[r2SCAN] NpPd₂Si₂ in I4/mmm: calculated density = 9.66 g/cc, E_hull (compound itself excluded from the hull) = -67 meV per atom, cohesive energy = 5.22 eV/atom, total DOS at the Fermi energy = 0.56 per eV per atom
[r2SCAN+rVV10] Pb₆MgGe₇O₂₁ in R-3: calculated density = 7.03 g/cc, E_hull (compound itself excluded from the hull) = -5 meV per atom, cohesive energy = 4.89 eV/atom
[r2SCAN+rVV10] AlNbO₄ in Cmc2₁: calculated density = 4.35 g/cc, E_hull (compound itself excluded from the hull) = 47 meV per atom, cohesive energy = 6.74 eV/atom
[r2SCAN+U+rVV10] NiThO₃ in Pm-3m: calculated density = 10.02 g/cc, E_hull (compound itself excluded from the hull) = 415 meV per atom
[PBE] Cs₂Zn₃S₄ in C222: calculated density = 4.13 g/cc, E_hull (compound itself excluded from the hull) = 38 meV per atom, cohesive energy = 2.83 eV/atom; vs experiment: Cs2Zn3S4 (Cs2Mn3S4 type, Ibam): density = 4.22 g/cm³ (directly measured density)
[r2SCAN+rVV10] ArTlTaCl₆ in F-43m: calculated density = 4.39 g/cc, E_hull (compound itself excluded from the hull) = 12 meV per atom, cohesive energy = 3.48 eV/atom
[r2SCAN+U+rVV10] RbNiWCl₆ in Pmma: calculated density = 3.60 g/cc, E_hull (compound itself excluded from the hull) = 74 meV per atom
[r2SCAN] Ti₂W₃Si₃ in P6₃/mcm: calculated density = 10.64 g/cc, E_hull (compound itself excluded from the hull) = 60 meV per atom, cohesive energy = 6.35 eV/atom, total DOS at the Fermi energy = 0.25 per eV per atom
[r2SCAN+rVV10] double perovskite Ba₂YOsO₆: calculated density = 7.43 g/cc, E_hull (compound itself excluded from the hull) = -104 meV per atom, cohesive energy = 6.29 eV/atom
[r2SCAN+rVV10] Rb₂K₇Cl₁₁ in P2/m: calculated density = 2.10 g/cc, cohesive energy = 3.17 eV/atom
[r2SCAN+rVV10] AgCoCl₂ in P-3m1: calculated density = 5.43 g/cc, E_hull (compound itself excluded from the hull) = 287 meV per atom, cohesive energy = 3.21 eV/atom
[PBE] PbPdF₆ in R-3: calculated density = 4.99 g/cc, E_hull (compound itself excluded from the hull) = -66 meV per atom, cohesive energy = 3.45 eV/atom
[r2SCAN] PbFCl-type CaBrF in P4/nmm: calculated density = 3.71 g/cc, E_hull (compound itself excluded from the hull) = -24 meV per atom, cohesive energy = 4.73 eV/atom
[PBE] lithium niobate-type MgTiO₃: calculated density = 3.80 g/cc, cohesive energy = 6.16 eV/atom; vs experiment: MgTiO3 (hexagonal, R-3): density = 3.85 g/cm³ (298 K)
[r2SCAN+U+rVV10] K₃Mo₂O₂Cl₈ in Fmmm: calculated density = 2.62 g/cc, E_hull (compound itself excluded from the hull) = 20 meV per atom, total DOS at the Fermi energy = 0.15 per eV per atom
[r2SCAN+rVV10] CsAlTi₂O₆ in P-1: calculated density = 4.20 g/cc, cohesive energy = 6.34 eV/atom
[r2SCAN+U] Na₂Mn₃F₁₂ in P312: calculated density = 3.50 g/cc, E_hull (compound itself excluded from the hull) = 36 meV per atom
[PBE] LaF₃ in Pm-3m: calculated density = 3.15 g/cc, cohesive energy = 6.00 eV/atom; vs experiment: LaF3 (P-3c1): cohesive energy = 6.13 eV per atom (heats of formation); LaF3 (hexagonal, P-3c1): density = 5.9 g/cm³ (298 K)
[r2SCAN] CoNi₄Zn₂Al₃ in P4/mmm: calculated density = 7.24 g/cc, E_hull (compound itself excluded from the hull) = 4 meV per atom, cohesive energy = 4.18 eV/atom, total DOS at the Fermi energy = 0.47 per eV per atom
[r2SCAN+rVV10] CsLuSe₂ in P6₃/mmc: calculated density = 6.33 g/cc, E_hull (compound itself excluded from the hull) = -75 meV per atom, cohesive energy = 4.67 eV/atom
[r2SCAN+U] La₂MgFeO₆ in C2/m: calculated density = 6.30 g/cc, E_hull (compound itself excluded from the hull) = 13 meV per atom
[r2SCAN] RbMoBr₄ in C2/c: calculated density = 4.30 g/cc, E_hull (compound itself excluded from the hull) = 45 meV per atom, cohesive energy = 3.14 eV/atom
[r2SCAN+U+rVV10] double perovskite Y₂CoMnO₆: calculated density = 5.91 g/cc, E_hull (compound itself excluded from the hull) = -39 meV per atom
[PBE] GdCrS3 in Pnma: calculated density = 5.26 g/cc, E_hull (compound itself excluded from the hull) = 20 meV per atom, cohesive energy = 4.79 eV/atom; vs experiment: GdCrS3 (monoclinic, P21/c): density = 5.29 g/cm³ (X-ray density)